We ran PBEsol+SOC on Fe3Ge [Pm-3m] (+2% uniaxial strain along [001]) and found that its magnetic moment per atom is 1.56 Bohr magnetons per atom. In experiments on unstrained Fe3Ge (cubic L1_2 (ε1), Pm-3m), the saturation moment per atom is 1.65 μB (0 K).
When monoclinic NbTaTe$_{8}$VW [Cm, #8] (+3% biaxial strain in the (100) plane) is calculated with DFT-LDA (remark: doubtful), the magnetic moment per atom is 0.13 Bohr magnetons per atom.
When cubic CrIr$_{3}$ [Pm$\bar{3}$m, #221] is calculated with hybrid DFT (HSE06) (remark: doubtful), the magnetic moment per atom is 0.37 Bohr magnetons per atom.
When hexagonal HHoS [P$\bar{6}$m2, #187] is calculated with DFT (r2SCAN), the magnetic moment per atom is 1.32 Bohr magnetons per atom.
We ran DFT-LDA on tetragonal FeIrZr$_{2}$ [P4/mmm, #123] (spins parallel) and found that its magnetic moment per atom is 0.18 Bohr magnetons per atom.
When rhombohedral Mg$_{3}$O$_{8}$V$_{2}$Zn [R$\bar{3}$m, #166] is calculated with LAK, the magnetic moment per atom is 0.14 Bohr magnetons per atom.
When rhombohedral CsO$_{2}$Tm [R$\bar{3}$m, #166] is calculated with DFT (PBEsol), the magnetic moment per atom is 0.50 Bohr magnetons per atom.
When tetragonal Co$_{2}$PtSc [P4/mmm, #123] (spins parallel) is calculated with DFT (PBEsol), the magnetic moment per atom is 0.65 Bohr magnetons per atom.
We ran DFT-LDA on Sc3Ag3VTe8 [R-3m] and found that its magnetic moment per atom is 0.11 Bohr magnetons per atom.
When MnI2 [C2/m] is calculated with TPSSh, the magnetic moment per atom is 0.00 Bohr magnetons per atom.
When L12 FePd$_{3}$ [Pm$\bar{3}$m, #221] (at 7.5 GPa) is calculated with DFT (r2SCAN), the magnetic moment per atom is 1.10 Bohr magnetons per atom. In experiments on FePd3 (Cu3Au type, Pm-3m) at ambient pressure, the saturation moment per atom is 1.1 μB (atomically ordered, low temperature).
When tetragonal Al$_{2}$CoIr [P4/mmm, #123] (+3% biaxial strain in the (001) plane) is calculated with SCAN, the magnetic moment per atom is 0.11 Bohr magnetons per atom.
When hexagonal Co$_{5}$Pt [P$\bar{6}$2m, #189] is calculated with DFT (PBEsol), the magnetic moment per atom is 1.42 Bohr magnetons per atom.
We ran hybrid DFT (HSE06) on tetragonal AlS$_{4}$SrV [P4/nbm, #125] and found that its magnetic moment per atom is 0.29 Bohr magnetons per atom.
When rhombohedral Cl$_{6}$FeIn$_{2}$Pb [R$\bar{3}$, #148] (-0.8% uniaxial strain along [11-20]) is calculated with DFT (r2SCAN), the magnetic moment per atom is 0.40 Bohr magnetons per atom.
We ran DFT (PBEsol) on layered perovskite F$_{4}$NiRb$_{2}$ (spins parallel) and found that its magnetic moment per atom is 0.29 Bohr magnetons per atom.
When PrSeCl [P4/nmm] (on the lattice of PrTeCl) is calculated with PBEsol+SOC, the magnetic moment per atom is 0.65 Bohr magnetons per atom.
We ran HSEsol on tetragonal Co$_{3}$Fe$_{8}$MnPt$_{4}$ [P4mm, #99] and found that its magnetic moment per atom is 2.22 Bohr magnetons per atom.
We ran DFT (r2SCAN) on monoclinic Ni$_{3}$Pt$_{7}$ [C2/m, #12] (spins ferromagnetic) and found that its magnetic moment per atom is 0.46 Bohr magnetons per atom.
We ran DFT-LDA on orthorhombic Br$_{2}$ClV [Ama2, #40] (on the lattice of TiBr2Cl) and found that its magnetic moment per atom is 0.39 Bohr magnetons per atom.
We ran DFT (PBEsol) on tetragonal Co$_{4}$GaSc$_{5}$ [P4/mmm, #123] (+2.4% uniaxial strain along [100]) and found that its magnetic moment per atom is 0.04 Bohr magnetons per atom.
When rhombohedral CoCu$_{3}$Ir$_{4}$Sr$_{8}$ [R3m, #160] is calculated with rVV10, the magnetic moment per atom is 0.12 Bohr magnetons per atom.
When Zn4CoIr7 [C2] is calculated with HSEsol, the magnetic moment per atom is 0.17 Bohr magnetons per atom.
We ran r²SCAN+D3(BJ) on SnV2S5Te [P3m1] (+1.5% biaxial strain in the (0001) plane, other dimensions held) and found that its magnetic moment per atom is 0.22 Bohr magnetons per atom.